With PBEsol on r2SCAN geometries, we obtain for a primary knock-on silicon atom in Si (space group Fd-3m, #227) (E_PKA = 15.7 eV, single run, coordination 4 Si, 144-atom box, 0 K, recoil angle ≈3° to [211] and 22° to a PKA-to-neighbor bond vector, impact parameter b = 0.9 Å for Si 2.2 Å ahead) (remark: not checked against measurements) a potential energy over the perfect crystal's (at the trajectory's highest frame) of 11.70 eV.

With r2SCAN molecular dynamics, we obtain for a primary knock-on arsenic atom in GaAs (space group F-43m, #216) (one 14.3 eV recoil event along [0.75 0.4 1] in a 144-atom cell at 0 K, 4-fold coordinated by Ga, launched 54° from the vector to a bonded neighbour, initial line of flight passing 1.3 Å from the As atom 3.8 Å ahead) a potential energy over the perfect crystal's (at 60.43 fs) of 9.72 eV, a potential energy over the perfect crystal's (at 93.27 fs) of 9.76 eV, a potential energy over the perfect crystal's (at 139.82 fs) of 11.60 eV, a potential energy over the perfect crystal's (at 199.82 fs) of 11.39 eV, a potential energy over the perfect crystal's (at 304.82 fs) of 10.98 eV and a potential energy over the perfect crystal's (at 454.82 fs) of 10.71 eV.

Calculations on a primary knock-on magnesium atom in MgO (space group Fm-3m, #225) (primary knock-on atom with 6 bonds to O, given 61.6 eV of kinetic energy along [0.39 -0.47 -1], 32° from head-on with a bonded neighbor, aimed 1.1 Å wide of the O atom 1.8 Å ahead, one 184-atom simulation at 0 K) with RPBE on r2SCAN geometries (remark: not checked against measurements) yield a potential energy over the perfect crystal's (at the trajectory's highest frame) of 44.63 eV.

Calculations on a primary knock-on nitrogen atom in Si3N4 (β-Si3N4, PKA on a threefold axis and bonded to 3 Si, 182-atom supercell, 0 K, recoil direction ~3° from [0001], 87° from the direction to a bonded neighbor, impact parameter 0.1 Å with the N atom 2.9 Å ahead, single trajectory, PKA energy 17.2 eV) with RPBE on r2SCAN geometries (remark: not checked against measurements) yield a potential energy over the perfect crystal's (at the trajectory's highest frame) of 14.06 eV.

Calculations on a primary knock-on nitrogen atom in AlN (space group P6_3mc, #186) (wurtzite phase, 20.6 eV PKA bonded to 4 Al, 192 atoms, T = 0 K, launched ~3° off [11-20] and 38° off the vector to a bonded neighbor, aimed to miss the N atom 3.1 Å ahead by 0.2 Å, one MD run) with PBEsol on r2SCAN geometries (remark: not checked against measurements) yield a potential energy over the perfect crystal's (at the trajectory's highest frame) of 15.58 eV.

Calculations on a primary knock-on oxygen atom in Al2O3 (corundum structure, PKA coordinated by 4 Al, 190-atom supercell, T = 0 K, recoil direction about 3° from [11-20] and 24° from the direction to a bonded neighbor, impact parameter 0.2 Å with the O atom 4.8 Å ahead, single trajectory at a PKA energy of 42.8 eV) with HSE06 on r2SCAN geometries (remark: not checked against measurements) yield a potential energy over the perfect crystal's (at the trajectory's highest frame) of 29.96 eV.

With RPBE on r2SCAN geometries, we obtain for a primary knock-on germanium atom in ordered Si0.5Ge0.5 (space group F-43m, #216) (primary knock-on atom with 4 bonds to Si, given 22.6 eV of kinetic energy along [-0.2 -1 -0.57], 29° from head-on with a bonded neighbor, aimed 1.2 Å wide of the Si atom 2.1 Å ahead, one 144-atom simulation at 0 K) (remark: not checked against measurements) a potential energy over the perfect crystal's (at the trajectory's highest frame) of 17.33 eV.

Calculations on a primary knock-on germanium atom in Ge (space group Fd-3m, #227) (E_PKA = 32.6 eV, single run, coordination 4 Ge, 144-atom box, 0 K, recoil angle ≈3° to [110] and 37° to a PKA-to-neighbor bond vector, impact parameter b = 0.2 Å for Ge 4.0 Å ahead) with HSE06 on r2SCAN geometries (remark: not checked against measurements) yield a potential energy over the perfect crystal's (at the trajectory's highest frame) of 23.94 eV.

With r2SCAN molecular dynamics, we obtain for a primary knock-on carbon atom in SiC (space group F-43m, #216) (PKA coordinated by 4 Si, 184-atom supercell, 0 K, recoil about 3° off [110] and 33° from the direction to a bonded neighbor, impact parameter 0.2 Å with the C atom 3.1 Å ahead, single trajectory, PKA energy 24.8 eV) a potential energy over the perfect crystal's (at 2.25 fs) of 2.80 eV, a potential energy over the perfect crystal's (at 3.39 fs) of 6.33 eV, a potential energy over the perfect crystal's (at 5.19 fs) of 10.93 eV, a potential energy over the perfect crystal's (at 7.29 fs) of 9.40 eV, a potential energy over the perfect crystal's (at 11.31 fs) of 10.83 eV and a potential energy over the perfect crystal's (at 16.66 fs) of 15.60 eV.

With r2SCAN molecular dynamics, we obtain for a primary knock-on oxygen atom in SiO2 (α-quartz phase, one run, 17.2 eV primary knock-on atom with 2 bonds to Si, 180 atoms, T = 0 K, initial velocity along [1 -0.75 -0.25 0.2] at 66° to one of its bond vectors, aimed 1.4 Å off the O atom 3.0 Å ahead) (remark: may be off, as a trajectory didn't conserve energy well) a potential energy over the perfect crystal's (at 29 fs) of 12.51 eV, a potential energy over the perfect crystal's (at 41.4 fs) of 13.85 eV, a potential energy over the perfect crystal's (at 64.2 fs) of 11.46 eV, a potential energy over the perfect crystal's (at 94.18 fs) of 12.41 eV, a potential energy over the perfect crystal's (at 138.39 fs) of 12.02 eV and a potential energy over the perfect crystal's (at 207.98 fs) of 11.69 eV.

With r2SCAN, we obtain for a primary knock-on oxygen atom in HfO2 (monoclinic baddeleyite structure, axes a < b < c, β = 99°, bonded to 3 Hf, 192-atom cell at 0 K, kicked about 3° off the line of one of its bonds, away from that neighbour, 33° from pointing at a bonded neighbour, 112° from the c axis, on a line that passes 1.0 Å from the O atom 2.3 Å ahead, one trajectory after a recoil of 29.7 eV) (remark: not checked against measurements) a potential energy over the perfect crystal's (at the trajectory's highest frame) of 21.47 eV.

With r2SCAN molecular dynamics, we obtain for a recoiling C atom in C (space group Fd-3m) (bonded to 4 C, 184-atom cell at 0 K, kicked along [0.69 1 -0.38], 54° from pointing at a bonded neighbour, on a line that passes 0.8 Å from the C atom 4.3 Å ahead, one trajectory after a recoil of 46.9 eV) a potential energy over the perfect crystal's (at 2.46 fs) of 6.97 eV, a potential energy over the perfect crystal's (at 3.31 fs) of 10.25 eV, a potential energy over the perfect crystal's (at 5.11 fs) of 16.09 eV, a potential energy over the perfect crystal's (at 7.08 fs) of 23.02 eV, a potential energy over the perfect crystal's (at 10.61 fs) of 27.84 eV and a potential energy over the perfect crystal's (at 16.54 fs) of 29.06 eV.

Calculations on a primary knock-on gallium atom in GaN (space group P6_3mc, #186) (wurtzite phase, primary knock-on atom with 4 N nearest neighbors, 192-atom simulation cell, T = 0 K, initial velocity ~3° from antiparallel to the vector to one of them, 67° from the vector to a nearest neighbor and 72° from the c-axis, aimed 1.3 Å wide of the Ga atom 4.3 Å ahead, one 24.8 eV recoil event) with r2SCAN (remark: not checked against measurements) yield a potential energy over the perfect crystal's (at the trajectory's highest frame) of 19.69 eV.